Task: estimate the HSE06 hybrid DFT result for an Al6Au2Pd(001) slab (Immm) (thickness t = 6.3 Å).
Answer: workfunction 4.5 eV

Q: What does GGA-PBEsol give for the (100) surface of Na2PtS2 (Immm) (10.6 Å film)?
A: The calculated Eg is 0.0 eV.

Q: What does optB86b-vdW give for a L12 Fe3Ni(111) slab (thickness t = 4.0 Å)?
A: The calculated Eg is 0.0 eV.

Task: estimate the GGA-PBEsol result for delta-Al3Ni2.
Answer: mean density of states in a window of roughly ±0.4 eV centred on EF 0.289 states/eV per atom

Task: estimate the r2SCAN meta-GGA result for a neutral Hf-on-Zr antisite in HfZrAsP (P-6m2) (32-atom cell).
Answer: average outward displacement of the defect's nearest neighbors -0.017 Å and greatest distance moved by any host atom 0.019 Å

Task: estimate the GGA-PBEsol result for a neutral Cu interstitial in Ca6TiO8 (Fm-3m) (30-atom cell).
Answer: greatest distance moved by any host atom 0.088 Å

Q: What does HSE12s give for an As2SbSn4(101) slab (I-42m) (thickness t = 5.2 Å)?
A: The mean density of states in a window of roughly ±0.2 eV centred on EF is 0.419 states/eV per atom.

Task: estimate the PET-OMat-S (machine-learned potential) result for Al at the Ge position (AlGe) (site 1 of 2) in GeTi2 (P31m) (1 of 9 replaced).
Answer: ΔE_sub 1.5 eV

Task: estimate the BEEF-vdW result for S substituting for Se (3-fold site) in Sb5Se8 (F-43m) (1 in 32) (remark: doubtful: the cells may differ in a second way, such as a distortion that only some of them made, so their differences needn't come from the stated change).
Answer: mean density of states in a window of roughly ±0.4 eV centred on EF 0.231 states/eV per atom

Task: estimate the HSE12 result for a two-dimensional (2D) nanosheet of Mo4S10W (Cm) (number of layers: 2).
Answer: calculated minimum direct energy gap 2.283 eV and orientationally averaged effective hole mass (harmonic average) 0.889 m_0
In experiments on Mo0.8W0.2S2 (alloy, P63/mmc), the optical gap is 1.82 eV (monolayer, PL emission energy, photoluminescence).

Task: estimate the HSE06 hybrid DFT result for a (11-20) film of BaSrPtSi (about 11 Å thick (on the ordered crystal's own axes), with K for the outermost Ba).
Answer: calculated Eg 0.0 eV

Task: estimate the HSE06 hybrid DFT result for K3Po2Se2Ta (Fmm2).
Answer: calculated maximum bandgap in the neighbourhood of the Fermi energy 1.986 eV and calculated energy gap between occupied and unoccupied states 1.986 eV